| compound | system | theory | remark | result |
|---|---|---|---|---|
| non-crystalline HfO₂ with 6.7 surface OH groups per square nanometer | reaction O-H* + HfCp(NMe2)3 → O-Hf(C5H5)(NMe2)2* + HNMe2 (HfCp(NMe2)3 = (cyclopentadienyl)tris(dimethylamido)hafnium) at a full inhibitor layer of acetylacetone (enol) (bound by Hacac + OH* → C5H7O2* + H2O; 3.3 per nm²), 1.19 nm² of surface per supercell | ωB97M-V//r2SCAN+rVV10 | not checked against measurements; a higher saddle may lie on the way; a surface atom is drawn up, over an unknown barrier; an unconfirmed saddle; one patch of a glass that a learned potential made | energy of the transition state with respect to the separated reactants 1.63 eV; activation barrier from the adsorbed state 2.51 eV; increase in TS energy caused by the inhibitor, relative to the uninhibited surface, each at its best site 3.44 eV |
| clean W(110) surface | reaction Mo(cht)(CO)3 → C10H7MoO3* + H* (by C-H scission; Mo(cht)(CO)3 = tricarbonyl(cycloheptatriene)molybdenum) at a full inhibitor layer of acetic acid (bound by AcOH → C2H3O2* + ½ H2; 7.4 per nm²), less one molecule per cell,, 1.48 nm² of surface per supercell | r2SCAN+rVV10 | not checked against measurements; a lower path may exist | energy of the transition state with respect to the separated reactants 2.73 eV; activation barrier from the adsorbed state 3.27 eV; increase in TS energy caused by the inhibitor, relative to the uninhibited surface, each at its best site 8.84 eV |
| amorphous SiO2 with 4.1 OH per nm² | reaction [C4H9O3P]H* + MoF6 → [C4H9O3P]MoF5* + HF at a full inhibitor layer of butylphosphonic acid (bound by BuPO3H2 + OH* → PC4H10O3* + H2O; 3.4 per nm²), less one molecule per cell,, 1.45 nm² cell | HSE06-D3(BJ)//r2SCAN+rVV10 | not checked against measurements; a higher saddle may lie on the way; from a constrained structure, not a true saddle; one patch of a glass that a learned potential made; the products lie above the transition state; the slab has a lower form; the top may be a constrained point on the way into the layer | energy of the transition state with respect to the separated reactants -0.02 eV |
| hydroxylated monoclinic ZrO₂(1̄11) with 4.5 bridging OH nm⁻² | reaction Zr(NMe2)4 → Zr(NMe2)3* + NMe2* (Zr(NMe2)4 = tetrakis(dimethylamido)zirconium) at a full inhibitor layer of bis(dimethylamino)dimethylsilane (bound by SiMe2(NMe2)2 + H* → SiC4H12N* + C2H7N; 2.3 per nm²), 1.33 nm² of surface per supercell | rev-vdW-DF2//r2SCAN+rVV10 | not checked against measurements; from a constrained structure, not a true saddle; the reference layer relaxed to a lower form | energy of the transition state with respect to the separated reactants 5.10 eV; activation barrier from the adsorbed state 5.64 eV; increase in TS energy caused by the inhibitor, relative to the uninhibited surface, each at its best site 6.15 eV |